Compound	System	Method	Remark	Result
otherwise H-covered Si(110)	reaction SiH2Br2(g) → SiH2Br* + Br* (dissociative adsorption) at two bonded surface atoms (bare Si and bare Si), 1.25 nm² cell	RPBE//r²SCAN+rVV10	r2SCAN+rVV10 missed its lab check on barriers	activation energy Ea measured from the adsorbed state 0.03 eV; ETS relative to the separated reactants 0.22 eV; backward energy barrier 1.69 eV; overall energy barrier (largest rise from any state to a subsequent one) 0.22 eV
SiOCH model surface of methylated a-SiO2 (2.8 Si-CH3/nm², 1.4 OH/nm²)	reaction BuNH2 → C4H10N* + H* (by N-H scission, opening one of the surface's Si-O bonds; BuNH2 = butylamine), lateral cell area: 1.45 nm²	HSE06-D3(BJ)//r²SCAN+rVV10	r2SCAN+rVV10 missed its lab check on barriers; a lower path may exist; one patch of a glass that a learned potential made; the slab may have a lower form	activation barrier relative to the adsorbed state 1.63 eV; TS energy relative to separated reactants 0.51 eV